Calculated properties

Ba3 Hf2 O9 Zr1 (P3̄m1), Nb incorporated on the Hf sublattice (Nb_Hf), sublattice concentration 1/6 by r²SCAN → lattice constant a 5.908 Å, lattice constant c 7.242 Å, mean distance from the doped site to its 6 nearest neighbours 2.048 Å, change in volume per atom -0.531 %
NiTeS2 (R-3m) by r²SCAN → lattice constant a 3.454 Å, lattice constant c 22.87 Å